Simulation summary

## BaPtSn$_2$ (space group Cmcm), (010)-oriented surface
r2SCAN results
γ$_{surf}$: 0.50 J/m^2

## La2CoZnB (space group P4/nmm)
r2SCAN+rVV10 results
ΔE$_f$: -0.34 eV atom⁻¹

## L10 TiGa
r2SCAN results
atomic volume: 15.4 A^3/atom

## TlPa$_3$O$_8$ (space group P-3m1)
r2SCAN+rVV10 results
modulus of rigidity: 48 GPa
Young's modulus: 126 GPa

## CeFe2P2 (space group #139)
PBEsol results
atomic volume: 14.2 A^3/atom

## NaBiS2 (space group I41/amd)
r2SCAN results
ΔE$_f$: -0.86 eV atom⁻¹

## Si3C3H4 (space group C2221), neutral Si vacancy
r2SCAN results
vacancy-induced change in total magnetic moment: 0.00 Bohr magnetons

## InGe$_4$SbTe$_6$ (space group P-3m1)
r2SCAN+rVV10 results
net magnetization: 0.00 Bohr magnetons per atom

## AcCo$_2$Al$_9$ (space group P6/mmm), (10-11)-oriented surface, without spin polarization
r2SCAN results
vacuum work function: 3.68 eV

## Mg$_3$WN$_4$ (space group I-42m), (101)-oriented surface
HSE06, as a correction to r2SCAN+rVV10 results
remark: about 2.0 eV more on a face of like energy
ionisation energy calculated with HSE06: 4.83 eV
E$_{vac}$ − E$_C$ (HSE06): 0.68 eV

## W3P (space group I-42m)
r2SCAN results
modulus of rigidity: 116 GPa
Young's modulus: 309 GPa

## K$_2$HgTe (space group Fm-3m)
an optimally tuned hybrid (PBE-based, with a spin-orbit correction) results
theoretical lowest direct band gap minus fundamental band gap from the optimally tuned hybrid: 0.00 eV

## MgVRuIr (space group Pmma)
r2SCAN results
density: 10.85 g/cm^3
E$_{coh}$: 5.39 eV atom⁻¹
electronic density of states at the Fermi level N(E$_F$): 0.216 per eV per atom

## MgSnN$_2$ (space group P4$_1$2$_1$2)
r2SCAN results
ΔE$_f$: -0.47 eV atom⁻¹

## TlIn$_3$O$_3$(OH)$_5$F (space group Pmn2$_1$)
HSE06+D3 results
atomic volume: 10.2 A^3/atom

## Ba3TiO5 (space group P4/mmm)
r2SCAN results
theoretical energy band gap: 2.10 eV

## Na$_2$AgSb (space group Cmcm), neutral missing silver atom, Ag-rich
r2SCAN+rVV10 results
formation enthalpy: 1.09 eV

## In$_3$AlAs$_4$ (space group P-43m), (100)-oriented surface
the study of adsorption in HSE06+D4 (starting from r2SCAN+rVV10's structures) results
ΔE$_{ads}$ of H (HSE06-D4): 0.41 eV

## Be (space group P6$_3$/mmc)
r2SCAN+rVV10 results
density: 1.90 g/cm^3
energy above the convex hull of competing phases: 33 meV/atom
E$_{coh}$: 3.85 eV atom⁻¹
electronic density of states at the Fermi level N(E$_F$): 0.06 per eV per atom
measured: Be (hcp, P63/mmc): cohesive energy = 3.32 eV per atom (0 K); Be (hex, P63/mmc): density = 1.848 g/cm³

## W$_3$Mo$_3$Al$_2$ (space group R32)
r2SCAN results
modulus of rigidity: 141 GPa
Young's modulus: 357 GPa

## LaCrB4 (space group #55)
r2SCAN results
density: 5.89 g/cm^3
energy above the convex hull of competing phases: 39 meV/atom
E$_{coh}$: 5.86 eV atom⁻¹
electronic density of states at the Fermi level N(E$_F$): 0.05 per eV per atom

## AcGe$_2$ (space group P6/mmm)
r2SCAN+rVV10 results
B$_0$: 65 GPa

## K$_4$Li$_3$Tl$_2$Ga$_3$F$_{18}$ (space group Immm)
DD-r2SCANH with spin-orbit coupling results
theoretical energy band gap: 8.14 eV

## K2Na4Ba3O6 (space group P-3m1)
r2SCAN+rVV10 results
modulus of rigidity: 28 GPa
Young's modulus: 70 GPa